Calculated properties

We ran BLYP on Ba3InO (space group Pm-3m, #221) (under biaxial strain of +3% in the (001) plane, other dimensions fixed) (remark: doubtful) and found that its ΔE vs. the undeformed cell is 12.35 meV atom⁻¹.